r2SCAN meta-GGA predicts that Hf2Zr (space group #51) has a mean atomic volume of 22.3 A^3/atom. r2SCAN meta-GGA gives Sr2HfNbO6 (space group P21/c) an energy relative to the most stable decomposition products of 40 meV atom⁻¹ and a DOS at the Fermi level of 0.20 per eV per atom. r²SCAN+U fit to orders predicts that TiV2O4 (space group #227) (transition: Néel) has a Weiss constant from a fit to ordered spin states of -1216 K and a magnon band width W_mag (fit to spin configurations) of 134 meV. r2SCAN meta-GGA predicts that Cs2Cd3Nb2S9 (space group #1) has a density of 3.79 g/cm3 and an energy relative to the most stable decomposition products of 107 meV atom⁻¹. r²SCAN+rVV10 gives platinum(II) iodide (space group #229) a magnetic moment of 0.00 μB/atom. r2SCAN meta-GGA gives LuRe2B2C (space group #139) an enthalpy of formation of -0.19 eV/atom. r2SCAN meta-GGA gives nickel monoiodide (space group #164) (remark: the magnetic order is undecided) a largest atom-resolved magnetic moment of 0.88 μ_B, a volume magnetization μ0M of 0.00 T, an absolute spin polarisation at the Fermi level of 0.0 % and a lowest energy among non-FM spin configurations, referenced to FM of -0.5 meV per magnetic atom. r2SCAN meta-GGA predicts that Ru2BeSi (space group Fm-3m) has a density of 8.63 g/cm3, an energy relative to the most stable decomposition products of -17 meV atom⁻¹, an E_coh of 5.83 eV/atom and a DOS at the Fermi level of 0.63 per eV per atom.